First-principles data

Q: What does DFT-PBE give for rammelsbergite (As₂Ni) [Pnnm, #58] (ε_biax = +2.4% in the (001) plane, all other strains zero)?
A: The N(E) within ~0.2 eV of EF is 0.441 states/eV per atom, the E(ε) − E(0) is 15.22 meV/atom and the mean in-plane stress σ∥ (positive = tensile) is 5.731 GPa.

Task: estimate the DFT-PBE result for Cl₆HgK₂Sn [P4/mmm, #123] (in the unit cell of K₂PbSnCl₆).
Answer: N(E) within ~0.2 eV of EF 0.062 states/eV per atom

Q: What does DFT-PBEsol give for VGeO4 [Cmmm]?
A: The N(E) within ~0.2 eV of EF is 0.500 states/eV per atom, the spin polarisation in the vicinity of the Fermi level is 89.67 % and the maximum local spin moment is 0.948 μ_B.

Q: What does DFT-PBEsol give for BrF₆Rb₂Te [Fm-3m, #225]?
A: The N(E) within ~0.2 eV of EF is 0.389 states/eV per atom.

Q: What does DFT (LDA) give for S₅TaV [Pm, #6] (P = 1.5 GPa)?
A: The N(E) within ~0.2 eV of EF is 0.475 states/eV per atom.

Q: What does LDA (VWN) give for WC-type NNb?
A: The N(E) within ~0.2 eV of EF is 0.122 states/eV per atom.

Task: estimate the DFT-PBEsol result for La2FeAlO6 [P4/mmm].
Answer: N(E) within ~0.2 eV of EF 0.257 states/eV per atom and spin polarisation in the vicinity of the Fermi level -57.52 %

Task: estimate the PW91 result for L12 Ag₃Au [Pm-3m, #221].
Answer: N(E) within ~0.2 eV of EF 0.305 states/eV per atom

Q: What does DFT-PBE give for CaNb₂O₆Ta [Amm2, #38]?
A: The N(E) within ~0.2 eV of EF is 0.286 states/eV per atom.

Task: estimate the DFT-PBEsol result for TaNbC2 [P-6m2].
Answer: N(E) within ~0.2 eV of EF 0.441 states/eV per atom, mean Fermi speed 6.032 10⁵ m/s, orientationally averaged unscreened plasma frequency 6.362 eV, intraband plasma energy for polarisation parallel to the basal plane 5.577 eV, unscreened plasma frequency along c 7.695 eV and directionally averaged resistivity–mean free path product 8.514 10⁻¹⁶ Ω m²

Task: estimate the DFT (LDA) result for As₄Mo₅ [I4/m, #87].
Answer: N(E) within ~0.2 eV of EF 0.479 states/eV per atom

Q: What does PBEsol+D3 give for Ga2Sb2PAs3 [Cm] (remark: doubtful)?
A: The N(E) within ~0.2 eV of EF is 0.090 states/eV per atom.